{"compound": "C8H18N2O4", "space_group": "#12", "method": "HSE06+D3(BJ)", "remark": "doubtful", "directional harmonic mean hole mass ⟨1/mh*⟩⁻¹ [m₀]": 3.430}
{"compound": "As4 B1 Ga1 Rb6", "space_group": "#5", "system": "in the Cs6GaBAs4 lattice", "method": "r2SCAN", "directional harmonic mean hole mass ⟨1/mh*⟩⁻¹ [m₀]": 1.794}
{"compound": "YSc2AlN4", "space_group": "Cm", "method": "optB88-vdW", "directional harmonic mean hole mass ⟨1/mh*⟩⁻¹ [m₀]": 0.489}
{"compound": "O6 Sc1 Sn2 Ta1", "space_group": "#123", "method": "LAK", "remark": "doubtful", "directional harmonic mean hole mass ⟨1/mh*⟩⁻¹ [m₀]": 0.458}
{"compound": "Br2 Cl2 In2 Pb1", "space_group": "#12", "system": "biaxially strained by -2.4% in the (001) plane", "method": "LDA", "directional harmonic mean hole mass ⟨1/mh*⟩⁻¹ [m₀]": 0.605}
{"compound": "rhombohedral BiFeO3", "space_group": "R3c", "method": "HISS", "remark": "doubtful", "directional harmonic mean hole mass ⟨1/mh*⟩⁻¹ [m₀]": 2.353}
{"compound": "BaAl2Zr2O8", "space_group": "P-3", "method": "LAK", "directional harmonic mean hole mass ⟨1/mh*⟩⁻¹ [m₀]": 4.585}
{"compound": "C20H20S2", "space_group": "#2", "method": "LDA", "remark": "doubtful", "directional harmonic mean hole mass ⟨1/mh*⟩⁻¹ [m₀]": 4.036}
{"compound": "Mg2GaSbN4", "space_group": "Pmn21", "method": "PBEsol", "remark": "doubtful", "directional harmonic mean hole mass ⟨1/mh*⟩⁻¹ [m₀]": 0.568}
{"compound": "In3Al2P3Sb2", "space_group": "Imm2", "system": "+1% uniaxial strain along [100], other dimensions held", "method": "PBEsol", "directional harmonic mean hole mass ⟨1/mh*⟩⁻¹ [m₀]": 0.125, "strain energy per atom [meV/atom]": 0.888, "σ (uniaxial, tension positive) [GPa]": 1.078}
{"compound": "Rb3KZn2Pb2", "space_group": "Pm", "system": "-2.25% biaxial strain in the (001) plane, other dimensions held", "method": "WC", "remark": "doubtful: the gap is so narrow that the bands may be inverted", "directional harmonic mean hole mass ⟨1/mh*⟩⁻¹ [m₀]": 1.023}
{"compound": "alpha-Ga2O3", "system": "biaxially strained by +1.2% in the (10-10) plane", "method": "r2SCAN", "remark": "doubtful", "directional harmonic mean hole mass ⟨1/mh*⟩⁻¹ [m₀]": 1.291}
{"compound": "C8H14O4", "space_group": "P1", "system": "at 2 GPa", "method": "SOGGA11", "remark": "doubtful", "directional harmonic mean hole mass ⟨1/mh*⟩⁻¹ [m₀]": 4.423}
{"compound": "C4H10Br2CuN10", "space_group": "#2", "method": "HSE06+D3(BJ)", "remark": "doubtful", "directional harmonic mean hole mass ⟨1/mh*⟩⁻¹ [m₀]": 4.864}
{"compound": "Cr1 Li1 Se2", "space_group": "#166", "method": "HSE03", "directional harmonic mean hole mass ⟨1/mh*⟩⁻¹ [m₀]": 0.567, "maximum site-projected spin moment [μ_B]": 3.168}
{"compound": "Bi4 Ge3 O12", "space_group": "#139", "method": "r2SCAN+D3(BJ)", "directional harmonic mean hole mass ⟨1/mh*⟩⁻¹ [m₀]": 1.260}